Computed values

MACE-MPA-0 (machine-learned potential) gives NaGaI₄ (#82) a heat of formation of -0.9 eV per atom.

r²SCAN gives Ti₈In (#139) an electronic DOS in a window of about ±0.2 eV centered on the Fermi energy of 1.060 states/eV per atom.

r²SCAN gives Ba₂YAlO₅ (#74) (lattice parameters set to Ba₂InAlO₅ values) an average distance from each atom to its closest neighbor of 2.079 angstrom and an average distance from the Y site to its 6 nearest neighbors of 2.213 angstrom.

r²SCAN predicts that CaVO3 (Cmcm) has a heat of formation of -3.0 eV per atom.

r²SCAN predicts that In₂Ga₃NAs₄ (#160) has a D_calc of 5.608 g cm⁻³, an average distance from each atom to its closest neighbor of 2.343 angstrom, an a-axis length of 3.975 angstrom, a lattice parameter c of 48.84 angstrom and an average distance from the N site to its 4 nearest neighbors of 2.257 angstrom.

SCAN+rVV10 predicts that LaTaN₂S (#99) has a calculated direct band gap of 1.062 eV.

PBEsol predicts that InAl₅As₆ (#156) has a mean atomic volume of 24 Å³ per atom.

r²SCAN gives Y3Ag2In (P4/mmm) an a-axis length of 3.644 angstrom, a lattice parameter c of 11.19 angstrom, a D_calc of 6.675 g cm⁻³ and an average distance from each atom to its closest neighbor of 3.157 angstrom.

optB88-vdW gives In3GaTeSe2S (Pm) a heat of formation of -0.5 eV per atom.

B3PW91 predicts that ordered Cd₀.₇₅Hg₀.₂₅Te (#160) (uniaxial ε_[1-100] = +2.25%, ε⊥ = 0) has a calculated band gap of 1.0 eV. Measurements on Cd0.75Hg0.25Te (alloy, F-43m) find an optical gap of 1.03 eV (film, electrodeposited, annealed at 300 C, optical absorption).

r2SCAN0 predicts that cadmoselite (cadmium selenide) (ε_biax = +1% in the (10-10) plane) has a calculated band gap of 2.4 eV. Experimentally, unstrained CdSe (P63mc) has a band gap of 1.7 eV (bulk).

HSE06 predicts that CaLaRu₂Sn₂ (#99) (+4.5% (001) biaxial strain, out-of-plane dimension fixed) has an electronic DOS in a window of about ±0.2 eV centered on the Fermi energy of 0.432 states/eV per atom, a strain energy of 59.84 meV atom⁻¹ and a mean in-plane stress (negative in compression) of 7.999 GPa.